Relaxed structures from a DFT study of C on Si's site near the interface of SiO2 on the polar faces of 4H-SiC

They can include metastable forms and reference structures, such as a clean host or a free molecule. Learned potentials proposed many of the starting structures, and made any amorphous part.

A periodic cell (C92H8O63Si119, charge -1, net moment 1 μB), relaxed in r2SCAN:
282
Lattice="11.0972 0 0 -0.4268 11.089 0 -0.8096 0.6209 25.9901" pbc="T T T"
C 4.052 4.636 0.499
C 4.927 1.637 0.637
C 3.154 7.627 0.609
C 7.955 1.045 0.736
C 0.965 5.301 0.726
C 6.149 6.864 0.691
C 8.27 9.028 0.696
C 10.845 0.11 0.753
C 1.883 2.384 0.754
C 10.008 3.052 0.775
C 7.025 3.892 0.773
C 9.175 6.067 0.806
C 0.175 8.289 0.799
C 5.297 9.816 0.776
C 2.31 10.564 0.753
Si 3.623 2.9 1.233
Si 2.75 5.854 1.169
Si 6.586 2.178 1.347
Si 5.727 5.13 1.294
Si 7.845 7.322 1.347
Si 4.866 8.084 1.326
Si 1.886 8.82 1.336
Si 7.027 10.321 1.272
Si 1.451 0.665 1.379
Si 0.599 3.575 1.383
Si 8.731 4.317 1.382
Si -0.234 6.586 1.434
Si 9.976 9.5 1.375
Si 4.027 11.046 1.356
Si 9.633 1.365 1.492
C 2.746 5.84 3.123
C 6.586 2.147 3.232
C 3.612 2.896 3.163
C 5.722 5.109 3.194
C 7.869 7.314 3.231
C 4.869 8.07 3.211
C 1.899 8.8 3.226
C 7.029 10.305 3.19
C 4.03 11.035 3.236
C 1.463 0.663 3.259
C 9.595 1.386 3.328
C 0.612 3.606 3.259
C 8.73 4.351 3.257
C -0.23 6.57 3.286
C 9.994 9.52 3.258
Si 5.303 3.382 3.838
Si 2.331 4.122 3.822
Si 4.441 6.338 3.818
Si 1.49 7.065 3.85
Si 6.583 8.566 3.832
Si 6.167 0.422 3.858
Si 3.177 1.173 3.855
Si 0.204 1.891 3.913
Si 8.291 2.625 3.889
Si 10.441 4.839 3.889
Si 7.431 5.588 3.853
Si 9.575 7.8 3.885
Si 3.601 9.303 3.861
Si 0.614 10.021 3.878
Si 8.718 10.749 3.895
C 5.306 3.368 5.745
C 2.336 4.113 5.737
C 7.436 5.583 5.747
C 4.446 6.33 5.729
C 1.486 7.061 5.748
C 6.584 8.551 5.737
C 6.163 0.405 5.755
C 3.178 1.159 5.762
C 0.195 1.886 5.795
C 8.291 2.621 5.772
C 10.436 4.838 5.771
C 9.578 7.795 5.771
C 3.601 9.29 5.759
C 0.616 10.017 5.776
C 8.719 10.743 5.78
Si 1.476 0.657 6.405
Si 9.573 1.385 6.389
Si 6.581 2.127 6.38
Si 3.606 2.881 6.388
Si 0.634 3.618 6.386
Si 8.722 4.349 6.376
Si 5.724 5.099 6.362
Si 2.754 5.833 6.385
Si -0.221 6.567 6.375
Si 7.859 7.315 6.366
Si 4.878 8.055 6.372
Si 1.903 8.786 6.391
Si 10.005 9.52 6.4
Si 7.009 10.267 6.396
Si 4.031 11.013 6.391
C 7.861 7.324 8.247
C 1.477 0.664 8.299
C 9.575 1.386 8.267
C 6.58 2.12 8.268
C 3.611 2.881 8.293
C 0.64 3.623 8.271
C 8.73 4.35 8.26
C 5.725 5.106 8.251
C 2.756 5.836 8.291
C -0.215 6.576 8.257
C 4.885 8.058 8.272
C 1.906 8.789 8.288
C 10.01 9.53 8.29
C 7.013 10.272 8.293
C 4.033 11.015 8.293
Si 6.992 3.853 8.847
Si 9.162 6.106 8.841
Si 7.874 0.911 8.923
Si 4.881 1.646 8.945
Si 1.908 2.396 8.931
Si 10.037 3.099 8.867
Si 4.032 4.605 8.925
Si 1.049 5.343 8.924
Si 6.162 6.826 8.896
Si 3.19 7.56 8.927
Si 0.197 8.295 8.911
Si 8.296 9.04 8.91
Si 5.308 9.778 8.926
Si 2.33 10.518 8.922
Si -0.666 11.261 8.917
C 10.05 3.086 10.736
C 6.988 3.848 10.702
C 9.164 6.113 10.696
C 7.881 0.918 10.842
C 1.909 2.409 10.841
C 4.038 4.61 10.835
C 1.048 5.344 10.845
C 6.168 6.827 10.797
C 3.199 7.567 10.842
C 0.198 8.291 10.805
C 8.3 9.042 10.807
C 5.313 9.78 10.836
C 2.328 10.522 10.814
C -0.666 11.269 10.812
C 4.882 1.647 10.874
Si 8.734 4.348 11.129
Si 1.473 0.674 11.422
Si 5.772 5.089 11.404
Si -0.263 6.564 11.43
Si 7.883 7.295 11.4
Si 1.9 8.797 11.434
Si 10.019 9.538 11.406
Si 9.589 1.412 11.482
Si 6.606 2.163 11.461
Si 3.604 2.899 11.505
Si 0.602 3.616 11.478
Si 2.766 5.843 11.473
Si 4.912 8.058 11.486
Si 7.024 10.273 11.452
Si 4.024 10.995 11.483
C 8.742 4.324 12.856
C 1.48 0.672 13.282
C 5.816 5.074 13.287
C 7.901 7.26 13.293
C 1.884 8.79 13.312
C 10.028 9.55 13.275
C 7.024 10.268 13.344
C 6.621 2.17 13.395
C 0.564 3.619 13.436
C 2.783 5.856 13.385
C -0.297 6.54 13.353
C 4.025 10.973 13.405
C 9.58 1.42 13.498
C 3.584 2.917 13.468
C 4.939 8.053 13.451
Si 7.636 5.43 13.824
Si 8.354 2.863 13.922
Si 10.194 4.787 13.889
Si 4.559 6.294 13.944
Si 1.421 7.072 13.926
Si 9.572 7.832 13.869
Si 0.626 10.041 13.905
Si 6.172 0.422 13.968
Si 3.173 1.143 13.961
Si 0.228 1.865 14.018
Si 5.348 3.404 13.967
Si 6.703 8.525 14.001
Si 3.563 9.213 14.048
Si 8.728 10.716 13.969
Si 2.251 4.187 14.061
C 8.711 4.402 15.18
H 1.268 7.153 15.375
O 9.407 8.046 15.506
O 6.046 0.433 15.582
O 2.987 1.03 15.595
O 5.505 3.611 15.604
O 4.794 6.157 15.578
O 7.149 8.577 15.638
O 0.69 10.217 15.553
O 8.712 10.287 15.588
O 0.451 1.66 15.683
O 2.021 4.463 15.687
O 3.323 8.943 15.668
C 8.484 8.964 16.012
Si 1.565 0.551 16.228
H 8.685 4.448 16.264
Si 5.199 4.901 16.531
Si 6.237 0.772 17.133
H 10.454 1.739 17.138
Si 2.422 5.12 17.12
O 2.449 6.737 17.12
Si 3.066 8.243 17.122
O 7.494 1.778 17.267
O 3.906 4.567 17.445
O 8.657 8.971 17.359
O 6.306 5.266 17.644
O 4.929 1.534 17.736
O 1.727 0.449 17.826
O 4.521 8.197 17.805
O 6.049 10.44 17.872
O 10.041 1.52 17.986
O 2.062 9.097 18.064
O 1.53 4.56 18.35
Si 8.623 2.163 18.359
O 8.751 3.787 18.453
O 9.001 6.492 18.535
Si 8.414 8.009 18.649
Si 5.606 9.069 18.606
O 6.819 8.045 18.895
Si 1.539 10.359 18.936
Si 4.622 2.239 19.166
O 3.058 2.609 19.338
Si 5.941 5.065 19.25
Si 8.765 5.116 19.384
O 5.543 3.514 19.464
Si 1.927 3.699 19.681
H 4.899 5.969 19.727
O 0.136 10.144 19.677
O 8.128 1.502 19.754
O 9.101 8.708 19.923
O 4.966 9.521 20.013
O 7.313 5.289 20.081
O 2.611 10.657 20.129
O 0.577 2.976 20.211
O 5.067 1.146 20.262
O 9.876 4.892 20.535
Si 10.067 9.73 20.705
Si 4.153 10.751 20.656
O 2.451 4.673 20.897
Si 8.652 1.199 21.249
O 9.2 10.989 21.248
Si -0.499 3.622 21.253
O 9.525 2.505 21.681
O 1.045 6.72 21.735
O -0.359 8.977 21.974
O 7.354 0.979 22.211
Si 1.645 5.276 22.178
O 4.557 10.679 22.22
O 0.395 4.248 22.474
Si 0.152 7.651 22.719
Si 5.636 11.553 23.076
O 9.95 6.782 23.186
O 2.508 5.543 23.52
O 5.208 1.59 23.822
O 1.104 7.985 23.994
O 8.835 4.458 24.091
O 4.078 3.711 24.204
O 9.75 2.026 24.3
O 5.068 5.995 24.301
O 3.913 8.178 24.255
O 6.653 8.264 24.267
O 2.396 10.135 24.328
O 8.709 10.369 24.322
O 6.174 10.682 24.309
O -0.004 11.237 24.322
O 2.608 1.594 24.358
Si 9.584 5.878 24.47
Si 3.664 5.187 24.611
Si 4.061 2.218 24.748
Si 2.418 8.573 24.749
Si 5.303 7.519 24.816
Si 7.312 9.677 24.837
Si 1.494 11.327 24.904
Si 9.628 11.623 24.883
Si 8.792 3.121 25.042
O 7.435 2.149 25.321
O -0.095 5.686 25.278
O 8.538 6.769 25.343
H 0.992 3.017 25.649
H 6.248 4.5 25.668
H -0.656 8.861 25.694
H 4.455 10.452 25.674

A periodic cell (C92H8O63Si119, charge +1, net moment 1 μB), relaxed in r2SCAN:
282
Lattice="11.0972 0 0 -0.4268 11.089 0 -0.8096 0.6209 25.9901" pbc="T T T"
C 4.053 4.633 0.503
C 4.926 1.632 0.635
C 3.157 7.623 0.615
C 7.952 1.04 0.728
C 0.96 5.297 0.717
C 6.149 6.862 0.694
C 8.269 9.026 0.697
C 2.309 10.559 0.749
C 10.843 0.109 0.753
C 1.877 2.381 0.753
C 10.005 3.046 0.775
C 7.023 3.888 0.773
C 9.175 6.062 0.802
C 0.174 8.287 0.798
C 5.295 9.813 0.773
Si 3.618 2.896 1.225
Si 2.744 5.854 1.163
Si 6.584 2.173 1.342
Si 5.728 5.129 1.29
Si 7.842 7.323 1.346
Si 4.865 8.084 1.323
Si 1.886 8.818 1.335
Si 7.023 10.32 1.262
Si 1.45 0.659 1.371
Si 0.594 3.575 1.376
Si 8.727 4.313 1.383
Si -0.235 6.587 1.431
Si 9.973 9.499 1.371
Si 4.025 11.042 1.351
Si 9.625 1.362 1.488
C 2.739 5.839 3.122
C 6.585 2.147 3.232
C 3.611 2.894 3.158
C 5.719 5.108 3.193
C 7.867 7.314 3.23
C 4.867 8.068 3.211
C 1.895 8.802 3.227
C 7.025 10.308 3.187
C 4.026 11.032 3.235
C 1.458 0.665 3.255
C 9.592 1.384 3.326
C 0.608 3.605 3.258
C 8.726 4.352 3.258
C -0.232 6.567 3.284
C 9.991 9.518 3.255
Si 5.299 3.383 3.839
Si 2.33 4.122 3.817
Si 4.437 6.338 3.82
Si 1.486 7.07 3.848
Si 6.58 8.568 3.832
Si 6.16 0.425 3.857
Si 3.174 1.175 3.852
Si 0.2 1.892 3.917
Si 8.288 2.629 3.887
Si 10.434 4.84 3.889
Si 7.428 5.59 3.852
Si 9.571 7.803 3.886
Si 3.596 9.304 3.86
Si 0.609 10.024 3.877
Si 8.715 10.748 3.895
C 5.302 3.374 5.743
C 2.331 4.119 5.733
C 7.432 5.59 5.747
C 4.442 6.337 5.727
C 1.482 7.068 5.747
C 6.58 8.559 5.735
C 6.16 0.411 5.753
C 3.174 1.167 5.758
C 0.19 1.893 5.796
C 8.287 2.626 5.771
C 10.432 4.845 5.771
C 9.575 7.803 5.771
C 3.597 9.298 5.757
C 0.611 10.025 5.774
C 8.714 10.75 5.78
Si 1.472 0.663 6.404
Si 9.569 1.391 6.39
Si 6.576 2.131 6.379
Si 3.602 2.886 6.386
Si 0.628 3.623 6.386
Si 8.718 4.356 6.376
Si 5.718 5.105 6.361
Si 2.75 5.836 6.382
Si -0.228 6.573 6.375
Si 7.855 7.322 6.365
Si 4.874 8.061 6.371
Si 1.897 8.793 6.389
Si 10.001 9.527 6.402
Si 7.006 10.272 6.396
Si 4.027 11.019 6.39
C 5.715 5.107 8.247
C 7.852 7.327 8.245
C 1.468 0.666 8.298
C 9.566 1.386 8.268
C 6.572 2.121 8.266
C 3.601 2.881 8.288
C 0.63 3.624 8.271
C 8.721 4.353 8.26
C 2.744 5.835 8.283
C -0.226 6.577 8.257
C 4.875 8.059 8.269
C 1.894 8.793 8.281
C 10 9.531 8.292
C 7.005 10.274 8.291
C 4.024 11.015 8.289
Si 6.981 3.853 8.844
Si 9.15 6.11 8.841
Si 7.865 0.909 8.926
Si 4.871 1.646 8.942
Si 1.899 2.397 8.933
Si 10.027 3.099 8.868
Si 4.021 4.604 8.922
Si 1.038 5.342 8.925
Si 6.154 6.826 8.894
Si 3.175 7.559 8.917
Si 0.188 8.295 8.91
Si 8.285 9.04 8.913
Si 5.301 9.778 8.927
Si 2.322 10.517 8.92
Si -0.673 11.262 8.918
C 10.038 3.082 10.741
C 6.975 3.844 10.695
C 9.149 6.114 10.7
C 7.868 0.911 10.842
C 1.895 2.406 10.841
C 4.024 4.607 10.83
C 1.03 5.339 10.843
C 6.156 6.825 10.792
C 3.173 7.56 10.818
C 0.182 8.288 10.806
C 8.286 9.038 10.816
C 5.303 9.776 10.834
C 2.317 10.518 10.81
C -0.677 11.268 10.817
C 4.87 1.646 10.87
Si 8.714 4.351 11.124
Si 1.466 0.672 11.422
Si 5.758 5.09 11.399
Si -0.276 6.561 11.431
Si 7.861 7.299 11.413
Si 1.887 8.793 11.429
Si 10.006 9.535 11.404
Si 9.572 1.407 11.483
Si 6.595 2.16 11.456
Si 3.591 2.898 11.507
Si 0.592 3.616 11.482
Si 2.748 5.84 11.467
Si 4.88 8.051 11.464
Si 7.009 10.268 11.468
Si 4.015 10.991 11.482
C 8.738 4.319 12.851
C 1.474 0.674 13.281
C 5.806 5.074 13.277
C 7.891 7.255 13.33
C 1.868 8.79 13.305
C 10.02 9.548 13.284
C 6.613 2.172 13.376
C 0.553 3.617 13.439
C 2.761 5.848 13.371
C -0.312 6.543 13.362
C 4.882 8.034 13.37
C 7.014 10.261 13.375
C 4.019 10.968 13.397
C 9.573 1.413 13.508
C 3.577 2.915 13.466
Si 7.617 5.426 13.831
Si 8.338 2.862 13.915
Si 10.18 4.782 13.891
Si 4.534 6.292 13.93
Si 1.416 7.072 13.929
Si 9.557 7.84 13.859
Si 0.631 10.047 13.902
Si 8.721 10.709 13.946
Si 6.16 0.431 13.967
Si 3.173 1.139 13.963
Si 0.227 1.865 14.031
Si 5.341 3.404 13.966
Si 3.557 9.201 14.033
Si 2.243 4.187 14.068
Si 6.588 8.505 14.051
C 8.692 4.397 15.172
H 1.266 7.152 15.379
O 6.036 0.52 15.569
O 2.991 1.008 15.593
O 5.52 3.609 15.592
O 4.745 6.131 15.555
O 9.508 8.092 15.564
O 6.773 8.435 15.619
O 3.328 8.923 15.646
O 0.662 10.219 15.554
O 8.83 10.286 15.644
O 0.463 1.663 15.688
O 2.014 4.467 15.687
Si 1.573 0.548 16.241
C 9.053 9.132 16.181
H 8.657 4.438 16.256
Si 5.198 4.9 16.519
Si 6.257 0.834 17.12
Si 2.437 5.115 17.127
O 2.481 6.731 17.119
Si 3.1 8.237 17.116
H -0.589 1.8 17.182
O 7.523 1.831 17.251
O 3.916 4.546 17.439
O 9.012 9.078 17.459
O 6.321 5.269 17.611
O 1.735 0.439 17.834
O 4.955 1.572 17.751
O 4.55 8.231 17.807
O 6.119 10.488 17.801
O 10.053 1.504 17.983
O 2.06 9.086 18.027
Si 8.65 2.185 18.359
O 8.813 3.808 18.435
O 1.544 4.555 18.353
O 9.113 6.516 18.519
Si 5.691 9.109 18.519
Si 8.549 8.023 18.696
O 6.955 8.119 18.722
Si 1.584 10.34 18.935
Si 4.656 2.268 19.19
Si 5.978 5.092 19.225
O 3.089 2.623 19.365
Si 8.826 5.135 19.367
O 5.578 3.547 19.481
Si 1.948 3.707 19.693
H 4.948 6.014 19.697
O 0.194 10.129 19.711
O 8.147 1.525 19.751
O 7.364 5.348 20.026
O 9.155 8.694 20.009
O 5.122 9.56 19.963
O 2.705 10.614 20.082
O 0.6 2.978 20.224
O 5.11 1.164 20.273
O 9.91 4.909 20.536
Si 4.243 10.741 20.618
Si -0.974 9.756 20.754
O 2.461 4.696 20.901
Si 8.674 1.219 21.247
O 9.241 11.02 21.246
Si -0.476 3.633 21.259
O 9.535 2.529 21.688
O 1.053 6.74 21.751
O -0.321 9.019 22.038
O 7.384 0.982 22.217
Si 1.654 5.292 22.18
O 4.611 10.647 22.193
O 0.407 4.264 22.485
Si 0.162 7.66 22.741
Si 5.657 11.545 23.06
O 9.949 6.793 23.19
O 2.518 5.551 23.527
O 5.205 1.57 23.805
O 1.101 7.966 24.034
O 8.822 4.461 24.096
O 4.09 3.707 24.212
O 9.745 2.024 24.302
O 5.08 5.989 24.313
O 3.918 8.173 24.261
O 6.661 8.258 24.274
O 2.399 10.128 24.332
O 8.719 10.358 24.33
O 6.183 10.687 24.314
O -0.003 11.239 24.322
O 2.61 1.593 24.362
Si 9.578 5.878 24.46
Si 3.673 5.184 24.605
Si 4.068 2.208 24.733
Si 5.309 7.516 24.812
Si 2.424 8.568 24.75
Si 7.315 9.674 24.831
Si 1.496 11.324 24.894
Si 9.628 11.621 24.875
Si 8.787 3.119 25.035
O 7.428 2.146 25.323
O -0.105 5.681 25.282
O 8.538 6.766 25.349
H 0.986 3.013 25.647
H 6.243 4.496 25.668
H -0.656 8.86 25.692
H 4.455 10.446 25.67

A periodic cell (C92H8O63Si119, charge +2), relaxed in r2SCAN:
282
Lattice="11.0972 0 0 -0.4268 11.089 0 -0.8096 0.6209 25.9901" pbc="T T T"
C 4.039 4.658 0.513
C 4.912 1.66 0.65
C 3.139 7.646 0.616
C 7.939 1.064 0.746
C 0.947 5.323 0.733
C 6.133 6.888 0.701
C 8.255 9.05 0.709
C 10.829 0.135 0.767
C 1.864 2.406 0.767
C 9.991 3.071 0.792
C 7.011 3.913 0.786
C 9.161 6.089 0.816
C 0.157 8.312 0.811
C 5.282 9.84 0.784
C 2.295 10.585 0.761
Si 3.605 2.923 1.232
Si 2.729 5.875 1.164
Si 6.573 2.199 1.349
Si 5.715 5.155 1.291
Si 7.83 7.344 1.347
Si 4.849 8.108 1.32
Si 1.871 8.841 1.335
Si 7.012 10.345 1.267
Si 1.437 0.684 1.378
Si 0.581 3.601 1.384
Si 8.717 4.339 1.389
Si -0.249 6.607 1.435
Si 9.959 9.524 1.378
Si 4.011 11.068 1.356
Si 9.613 1.387 1.497
C 2.725 5.864 3.134
C 6.572 2.176 3.247
C 3.594 2.922 3.174
C 5.706 5.135 3.203
C 7.852 7.342 3.241
C 4.853 8.095 3.215
C 1.881 8.828 3.234
C 7.013 10.336 3.2
C 4.012 11.06 3.244
C 1.444 0.693 3.27
C 9.58 1.413 3.344
C 0.593 3.632 3.276
C 8.713 4.379 3.274
C -0.246 6.593 3.299
C 9.976 9.547 3.271
Si 5.285 3.41 3.839
Si 2.312 4.148 3.825
Si 4.422 6.365 3.815
Si 1.474 7.096 3.847
Si 6.567 8.596 3.827
Si 6.148 0.452 3.856
Si 3.162 1.201 3.854
Si 0.187 1.919 3.927
Si 8.277 2.656 3.893
Si 10.422 4.866 3.895
Si 7.415 5.617 3.851
Si 9.559 7.829 3.885
Si 3.583 9.33 3.855
Si 0.598 10.05 3.877
Si 8.704 10.779 3.904
C 4.426 6.367 5.731
C 6.566 8.592 5.738
C 6.148 0.44 5.761
C 3.161 1.194 5.768
C 0.178 1.921 5.821
C 8.275 2.658 5.794
C 5.287 3.403 5.753
C 2.307 4.145 5.763
C 10.417 4.872 5.794
C 7.418 5.62 5.76
C 1.47 7.097 5.755
C 9.563 7.834 5.78
C 3.585 9.327 5.76
C 0.602 10.053 5.784
C 8.706 10.791 5.807
Si 5.698 5.136 6.348
Si 1.463 0.688 6.407
Si 9.561 1.433 6.412
Si 6.559 2.158 6.374
Si 3.586 2.912 6.385
Si 0.602 3.647 6.408
Si 8.701 4.388 6.372
Si 2.735 5.868 6.382
Si -0.236 6.606 6.37
Si 7.84 7.358 6.351
Si 4.86 8.092 6.36
Si 1.889 8.821 6.384
Si 9.993 9.559 6.399
Si 6.992 10.304 6.393
Si 4.014 11.046 6.383
C 5.69 5.14 8.243
C 7.837 7.369 8.238
C 1.463 0.689 8.311
C 9.562 1.444 8.337
C 6.559 2.146 8.275
C 3.586 2.905 8.295
C 0.592 3.645 8.344
C 8.689 4.4 8.296
C 2.731 5.863 8.295
C -0.23 6.607 8.264
C 4.864 8.089 8.267
C 1.893 8.816 8.287
C 9.997 9.565 8.295
C 6.998 10.308 8.297
C 4.017 11.038 8.292
Si 6.933 3.883 8.814
Si 9.14 6.174 8.807
Si 7.853 0.935 8.934
Si 4.856 1.664 8.935
Si 1.894 2.409 8.945
Si 9.973 3.169 8.91
Si 4 4.627 8.912
Si 1.035 5.373 8.936
Si 6.136 6.862 8.871
Si 3.172 7.586 8.921
Si 0.19 8.329 8.901
Si 8.282 9.08 8.897
Si 5.293 9.804 8.92
Si 2.32 10.537 8.921
Si -0.669 11.286 8.929
C 6.911 3.871 10.682
C 9.142 6.189 10.677
C 4.008 4.617 10.832
C 6.148 6.852 10.78
C 3.191 7.574 10.841
C 0.199 8.3 10.795
C 8.296 9.074 10.803
C 5.309 9.794 10.833
C 2.33 10.523 10.816
C -0.653 11.265 10.826
C 7.88 0.932 10.853
C 4.875 1.652 10.866
C 1.922 2.399 10.853
C 1.04 5.347 10.857
Si 8.553 4.522 11.006
C 10.01 3.125 11.062
Si 1.489 0.665 11.44
Si 6.588 2.153 11.44
Si 5.714 5.129 11.361
Si -0.249 6.586 11.407
Si 7.847 7.356 11.359
Si 1.901 8.803 11.438
Si 10.026 9.531 11.412
Si 9.593 1.328 11.537
Si 3.617 2.899 11.519
Si 0.693 3.618 11.529
Si 2.759 5.858 11.48
Si 4.894 8.082 11.478
Si 7.013 10.284 11.455
Si 4.022 10.998 11.487
C 9.27 3.813 12.424
C 5.828 5.074 13.244
C 1.513 0.652 13.292
C 6.653 2.163 13.346
C -0.284 6.513 13.306
C 7.911 7.262 13.257
C 1.895 8.775 13.314
C 10.051 9.508 13.279
C 7.045 10.258 13.344
C 2.805 5.847 13.393
C 4.947 8.056 13.439
C 4.047 10.967 13.403
C 9.631 1.321 13.537
C 3.642 2.907 13.485
C 0.678 3.581 13.47
Si 8.415 2.748 13.721
Si 10.308 4.729 13.689
Si 7.502 5.569 13.808
Si 1.438 7.058 13.93
Si 9.602 7.8 13.872
Si 0.649 10.023 13.925
Si 6.193 0.41 13.97
Si 3.206 1.128 13.983
Si 5.399 3.388 13.976
Si 4.556 6.315 13.951
Si 6.686 8.541 14.008
Si 8.755 10.65 13.999
Si 0.283 1.827 14.057
Si 2.327 4.172 14.111
Si 3.57 9.212 14.063
C 8.687 4.411 14.718
H 1.236 7.124 15.374
O 9.407 7.964 15.498
O 6.081 0.455 15.57
O 3.017 1.006 15.606
O 5.623 3.647 15.584
O 4.87 6.153 15.554
O 7.151 8.518 15.62
O 0.704 10.208 15.562
O 8.73 10.217 15.598
O 0.496 1.652 15.704
O 2.058 4.46 15.707
O 3.336 8.929 15.666
H 8.622 4.481 15.808
C 8.498 8.905 16.029
Si 1.599 0.531 16.263
Si 5.25 4.907 16.548
Si 6.287 0.759 17.141
O 2.487 6.731 17.093
Si 3.091 8.242 17.145
O 7.562 1.747 17.235
Si 2.458 5.116 17.152
H -0.541 1.779 17.268
O 8.664 8.909 17.349
O 3.949 4.555 17.42
O 6.356 5.284 17.641
O 4.983 1.529 17.73
O 1.76 0.44 17.849
O 4.554 8.191 17.797
O 6.092 10.41 17.843
O 10.076 1.482 18.049
O 2.08 9.092 18.069
Si 8.655 2.159 18.363
O 8.796 3.788 18.358
O 1.575 4.556 18.373
O 9.044 6.471 18.508
Si 5.64 9.057 18.614
Si 8.438 7.97 18.671
O 6.841 8.018 18.898
Si 1.56 10.345 18.968
Si 4.672 2.231 19.168
O 3.115 2.621 19.334
Si 6.004 5.055 19.262
Si 8.828 5.084 19.346
O 5.606 3.503 19.432
Si 1.975 3.69 19.711
H 4.96 5.954 19.739
O 0.15 10.136 19.687
O 8.116 1.548 19.759
O 9.131 8.686 19.92
O 4.998 9.523 20.009
O 7.388 5.257 20.067
O 2.639 10.644 20.146
O 0.641 2.937 20.232
O 5.103 1.134 20.259
O 9.942 4.844 20.481
Si 10.071 9.729 20.71
Si 4.181 10.744 20.666
O 2.477 4.682 20.916
Si 8.654 1.207 21.248
O 9.179 10.981 21.219
Si -0.454 3.592 21.252
O 9.559 2.489 21.685
O 1.041 6.728 21.743
O -0.364 8.991 21.99
O 7.364 0.996 22.224
Si 1.649 5.287 22.185
O 4.58 10.675 22.23
O 0.409 4.248 22.478
Si 0.146 7.658 22.723
Si 5.643 11.569 23.082
O 9.941 6.79 23.19
O 2.5 5.564 23.536
O 5.2 1.601 23.824
O 1.088 7.994 24.009
O 8.804 4.482 24.112
O 4.081 3.732 24.225
O 9.734 2.05 24.316
O 5.066 6.013 24.322
O 3.902 8.195 24.265
O 6.647 8.284 24.282
O 2.384 10.153 24.343
O 8.707 10.383 24.342
O 6.171 10.713 24.335
O -0.016 11.263 24.333
O 2.599 1.618 24.375
Si 9.567 5.897 24.473
Si 3.659 5.208 24.612
Si 4.057 2.234 24.746
Si 2.404 8.588 24.745
Si 5.294 7.542 24.817
Si 7.305 9.697 24.841
Si 1.483 11.349 24.902
Si 9.615 11.647 24.885
Si 8.773 3.142 25.048
O 7.418 2.168 25.34
O -0.116 5.693 25.294
O 8.53 6.794 25.358
H 0.971 3.039 25.661
H 6.234 4.522 25.681
H -0.676 8.884 25.705
H 4.442 10.475 25.681
